DFT results

Al on Ga's site with added H near the interface of amorphous SiO2 on β-Ga2O3(-201), 2.5 Å into the β-Ga2O3 from interface 1
functional: r2SCAN
remark: one site in one model; one charge is only metastable; involves a charge at which the stack's own anions bond to each other; its depth differs with its charge; the same calculation in HSE06 missed its lab check
(+3/+1) trap energy level above the β-Ga2O3 valence band (E_T − E_V): -0.08 eV

O vacancy with 2 N in place of 2 O beside it near the interface of amorphous Al2O3 on β-Ga2O3(-201), 1.1 Å into the a-Al2O3 from interface 1
functional: HISS
remark: one site in one model; involves a charge at which two N have bonded as N2 or its anion; the defect moves or rebonds away from this site; includes a wider rearrangement of the stack; the same calculation in HSE06 missed its lab check
(+4/+2) trap energy level above the β-Ga2O3 valence band (E_T − E_V): 1.18 eV
(+2/0) trap energy level above the β-Ga2O3 valence band (E_T − E_V): 3.94 eV